Simulation summary

According to harmonic transition-state theory on optB88-vdW//rev-vdW-DF2, the reaction Ir(MeCp)(chd)* → Ir(cyclo[CH2CHCHCHCHCH])(MeCp)* + H* on Ir(111) precovered with 5.0 O per nm² (1.61 nm² cell, chd: 1,3-cyclohexadiene) (remark: the same calculation in rev-vdW-DF2 missed its lab check on clean surfaces' barriers; may be too fast, as any rise to the separated fragments isn't counted) has a log10 of the forward rate constant in s⁻¹ (200 °C) of 9.8, a log10 of the forward rate constant in s⁻¹ (300 °C) of 10.4 and a log10 of the forward rate constant in s⁻¹ (400 °C) of 10.9.

According to PBE0-D3(BJ), the gas-phase reaction MoCl4(PMe3)2 + SiH4 → MoHCl3(PMe3)2 + SiH3Cl (remark: not checked against measurements) has a reaction enthalpy at 298 K of 9.0 kJ/mol and a reaction entropy at 298 K and 1 bar of 9 J/(mol K).